We ran ωB97M-V//ωB97X-D3(BJ) on gaseous PdF3 (name: palladium trifluoride) and found that its spin multiplicity of the ground state is 2.

We ran HSE06 ΔSCF on r²SCAN geometries on F on O's site next to N on O's site in HfZrO4 in Pc (polar orthorhombic phase, Hf and Zr in alternate (001) planes, charge +2, on the O site with 2 Hf at 2.04 to 2.13 Å and 1 Zr at 2.17 Å and the O site with 2 Zr at 2.04 to 2.16 Å and 1 Hf at 2.13 Å, atom: Zr with 5 O at 2.04 to 2.12 Å, 1 N at 2.17 Å and 1 F at 2.38 Å, 2.2 Å from the defect) (remark: such values missed their lab check, which had only other elements) and found that its Zr 3d core-electron binding energy shift (ΔCEBE) relative to the pristine lattice is 0.11 eV.

When the TiN(601) surface in Fm-3m (vicinal to (100), no surface reconstruction) is calculated with DFT (PBEsol) (remark: not checked against measurements), the γ_surf is 1.79 J/m².

We ran RPBE//r²SCAN+rVV10 on the etch step (*Si)SiF3 + *Si-F → *Si + *Si + SiF4(g) (SiF4 leaving, with a neighbour's F; once the site has reacted with 2 F2) on Si(111) with one F bonded to every outermost Si atom (cell area 1.15 nm²) (remark: r2SCAN+rVV10 missed its lab check on desorption; an adsorbed atom starts beneath the surface) and found that its ΔE to the separated products is -1.37 eV and its desorption energy of the volatile product is -0.23 eV.

When a free-standing 0.75 nm thick (100) film of RuAl in Pm-3m (5 atomic layers, both faces Al-terminated, with 5.6 O atoms/nm² adsorbed in an ordered layer on the top face, 300 K, current along [010]) is calculated with DFT (r2SCAN) (remark: not checked against measurements), the G_ball/W is 5.26 G₀/nm, the ballistic conductance per unit area is 0.547 ×10¹⁵ S/m², the (G_bal/A)/(G_bal/A)_bulk is 0.432, the σ/σ_bulk in the constant relaxation time approximation with τ = τ_bulk is 0.344 and the ballistic conductance normalized to the clean-film value in the same crystallographic direction is 1.10.

We ran r²SCAN+rVV10 on wurtzite GaN co-doped with Zn (4.17% of cation sites) and Ta (2.08% of cation sites) (fully relaxed, single Ga45Zn2TaN48 SQS) and found that its crystallographic density is 6.257 g/cm^3, its effective polar phonon frequency perpendicular to the c axis is 546 cm⁻¹ and its effective polar phonon frequency along the c axis is 520 cm⁻¹.

We ran HSE06 on r²SCAN geometries on an O vacancy holding one H (charge 0; as H on metal; the missing O was bonded to 2 In and 2 Zn; nearest metals Zn at 1.9 Å, Zn at 2.1 Å, In at 2.1 Å, In at 2.3 Å and In at 3.7 Å) in amorphous In-Ga-Zn oxide (In:Ga:Zn = 5:1:6) (remark: not checked against measurements; a learned potential made the glass; this form is never the stable one in HSE06) and found that its rms width of the whole ESR spectrum from In, Ga and H hyperfine coupling is 239.9 mT, its standard deviation of the full EPR spectrum due to In, Ga and H hyperfine splittings excluding the largest-contributing nucleus is 128.2 mT and its spin participation ratio (as a fraction of a cell of about 160 atoms) is 0.063.

When the cleavage of the Si–N bond in the silicon nitride model cluster Si(NHSiH3)3-NH2 by aqueous HF2⁻ in the presence of NH4⁺ (associative route in 1 M pre-associated etchant with 3 extra explicit solvent waters) is calculated with ωB97M-V/C-PCM//B3LYP-D4 (remark: this method missed its lab check; ωB97M-V's Si-N barriers are far below those from measured etch rates), the activation free energy at 25 °C (largest rise from the reactants or any earlier minimum) is 38.3 kJ mol⁻¹ and the decadic logarithm of the Eyring–Polanyi rate per bond in s⁻¹ at 25 °C with the pre-formed etchant complex at 1 mol dm⁻³ is 6.1.